r²SCAN molecular dynamics run on α-quartz SiO2(0001) with 9.7 geminal silanols per nm², after adding 2.8 HF per nm², one impact of a neutral 25 eV Ar atom, incident along the normal, aimed at a point 0.1 Å from the highest Si atom, on a line that passes 1.57 Å from H 1.6 Å above the top and 1.78 Å from O 1.6 Å above the top, slab at 0 K, depths below the host's highest atom, negative above it (remark: one trajectory, not a mean) finished: depth of the projectile (at 37.1 fs) = -0.87 Å, depth of the projectile (at 40.1 fs) = -0.68 Å, depth of the projectile (at 99.8 fs) = -0.09 Å, depth of the projectile (at 196.9 fs) = -1.25 Å, depth of the projectile (at 258.3 fs) = -2.44 Å, depth of the projectile (at 351.9 fs) = -4.28 Å
HSE06-D3(BJ)//r²SCAN+rVV10 run on adsorbate-free GaP(110), reaction GaCl(g) → GaCl* (adsorption of a growth species), cell area 1.25 nm² (remark: its k-points omit Γ, so the gap may be too wide) finished: calculated gap of the thin slab with its surface states (before adsorption) = 2.34 eV, highest occupied level of the slab (before adsorption, relative to vacuum) = -6.03 eV, lowest unoccupied level of the slab (before adsorption, relative to vacuum) = -3.69 eV, calculated gap of the thin slab with its surface states (with the molecule adsorbed) = 2.28 eV, highest occupied level of the slab (with the molecule adsorbed, relative to vacuum) = -5.87 eV, lowest unoccupied level of the slab (with the molecule adsorbed, relative to vacuum) = -3.59 eV